DFT results

Q: What does HSE give for La2Si2O7 (space group C2/m)?
A: The calculated least direct gap is 6.30 eV.

Task: estimate the HSE result for SnIBr (space group Pnma).
Answer: calculated least direct gap 2.98 eV

Task: estimate the HSE result for lithium zirconium chloride (Li2ZrCl6) (space group P-31m).
Answer: calculated least direct gap 4.73 eV

Q: What does HSE give for potassium silver fluoride (KAgF4) (space group C2/m)?
A: The calculated least direct gap is 4.10 eV.